Computed values

With DFT (r2SCAN), we obtain for tetragonal Y2RuAu (space group P4/mmm) a R at λ = 450 nm of 47 %, a R at λ = 550 nm of 46 %, a R at λ = 633 nm of 54 % and a R at λ = 650 nm of 55 %.

With DFT (r2SCAN), we obtain for orthorhombic Mg2Zr3NiIr2Al (space group Amm2) a R at λ = 450 nm of 51 %, a R at λ = 550 nm of 57 %, a R at λ = 633 nm of 58 % and a R at λ = 650 nm of 59 %.

Calculations on orthorhombic La3Cu9Ga2 (space group Immm) with DFT (r2SCAN) yield a R at λ = 450 nm of 54 %, a R at λ = 550 nm of 59 %, a R at λ = 633 nm of 63 % and a R at λ = 650 nm of 64 %.

Calculations on TiNbB4 (space group P6/mmm) with DFT (r2SCAN) yield a R at λ = 450 nm of 48 %, a R at λ = 550 nm of 48 %, a R at λ = 633 nm of 58 % and a R at λ = 650 nm of 59 %.